{"formula": "ScCuAs2", "sg": "P4/nmm", "xc": "DFT (PBEsol)", "atomic volume [Å^3/atom]": 16}
{"formula": "CaSn₂F₆", "sg": "P-1", "xc": "r2SCAN+rVV10", "net spin moment [μB per atom]": 0.0}
{"formula": "BeSn2OF4", "sg": "P-1", "xc": "an independent-particle absorption spectrum (r2SCAN+rVV10, shifted to HSE06's gap)", "optical anisotropy Δn (589 nm)": 0.085, "n at 589 nm": 1.96, "computed absorption onset relative to the band gap [eV]": 0.20}
{"formula": "NaGeP", "sg": "P63mc", "xc": "r2SCAN+rVV10", "net spin moment [μB per atom]": 0.0}